r2SCAN run on ZrTaAlC (space group P6₃mc, #186), (101̄0) slab, 13.7 Å slab finished: surface energy per unit area = 2.8 J/m^2
MS0 run on Ta2RuCoSi2 (space group R-3m) finished: N(E) within ~0.4 eV of EF = 0.636 states/eV per atom
MACE-MPA-0 (machine-learned potential) run on Mg₂IrAl₃ (space group P6₃/mmc, #194) finished: frequency of the lowest Γ-point optical mode (negative values denote imaginary frequencies) = 79.94 cm^-1
r2SCAN run on ordered In₀.₃₇₅Ga₀.₆₂₅Se₀.₇₅S₀.₂₅ (space group P3m1, #156), neutral S-on-Se antisite defect (site 1 of 6), relative to the pure elements, supercell of 48 atoms (remark: doubtful: it includes the strain energy of another functional's geometry) finished: defect formation enthalpy ΔHf = -0.2 eV
r2SCAN+D3(BJ)-ATM run on behoite (BeH₂O₂), P at the O position (site 2 of 2), 1/16 substitution finished: ΔE_sub = 6.7 eV
r2SCAN run on EuFe₄Sb₁₂ (space group Im3̄, #204), neutral Fe-on-Sb antisite defect, relative to the pure elements, supercell of 34 atoms (remark: not the ground state; doubtful) finished: defect formation enthalpy ΔHf = 1.9 eV
r2SCAN+SOC run on NbMoSn₂S₈ (space group Pmm2, #25), Sb at the Sn position (site 2 of 2), 1/4 substitution finished: N(E) within ~0.4 eV of EF = 0.325 states/eV per atom
LDA run on Zn6S5Se (space group P31m), (10-10) surface, 11.4 Å film finished: ionization potential = 6.1 eV